First-principles data

[PBEsol] CaHgAs (C2/m): lowest optical phonon at the zone centre (negative if imaginary) = 47.82 cm⁻¹
[MACE-MPA-0 (machine-learned potential)] Au₂In (No. 12): lowest optical phonon at the zone centre (negative if imaginary) = 35.76 cm⁻¹
[PBEsol] LiZrRhSn (No. 216): lowest optical phonon at the zone centre (negative if imaginary) = 173.1 cm⁻¹, mean electronic relative permittivity = 17.98, long-wavelength refractive index (mean over directions) = 4.241, birefringence (extraordinary less ordinary index) = 0.000
[SOGGA11] InAl₄P₄As (No. 44): lowest optical phonon at the zone centre (negative if imaginary) = 42.17 cm⁻¹
[SevenNet-l3i5+D3(BJ) (machine-learned potential)] NaLaSn2O6 (P4/mmm): lowest optical phonon at the zone centre (negative if imaginary) = -48.70 cm⁻¹
[vdW-DF2] HfW₂Se₈ (No. 164): lowest optical phonon at the zone centre (negative if imaginary) = -28.74 cm⁻¹
[HSE06] Mg₅RhAg (No. 123): lowest optical phonon at the zone centre (negative if imaginary) = 73.37 cm⁻¹
[MACE-MPA-0 (machine-learned potential)] Mo₇Co₆ (No. 166): lowest optical phonon at the zone centre (negative if imaginary) = 81.82 cm⁻¹
[PBEsol] HfZn₃Ga₃ (No. 166): lowest optical phonon at the zone centre (negative if imaginary) = 55.30 cm⁻¹
[PET-OMat-S (machine-learned potential)] Ba2IrPtIn4 (Amm2): lowest optical phonon at the zone centre (negative if imaginary) = 46.68 cm⁻¹
[SevenNet-l3i5 (machine-learned potential)] Mn3Ga4 (Immm): lowest optical phonon at the zone centre (negative if imaginary) = -80.05 cm⁻¹
[PET-OMat-S (machine-learned potential)] Fe₄Pt₃Ni (No. 47): lowest optical phonon at the zone centre (negative if imaginary) = 81.38 cm⁻¹
[PBEsol] CaLaCo₄As₄ (No. 123): lowest optical phonon at the zone centre (negative if imaginary) = 72.29 cm⁻¹
[PBEsol] MgZnS₂ (No. 115), +0.75% isotropic strain within the (001) plane: lowest optical phonon at the zone centre (negative if imaginary) = 92.25 cm⁻¹, mean electronic relative permittivity = 5.023, long-wavelength refractive index (mean over directions) = 2.241, birefringence (extraordinary less ordinary index) = -0.042
[SevenNet-l3i5 (machine-learned potential)] Y₂ScAlO₆ (No. 148), uniaxial strain ε = -1.6% along [0001]: lowest optical phonon at the zone centre (negative if imaginary) = 107.5 cm⁻¹
[r²SCAN+D3(BJ)] C₇H₃F₂N (No. 11), under an applied pressure of 3 GPa: lowest optical phonon at the zone centre (negative if imaginary) = 49.45 cm⁻¹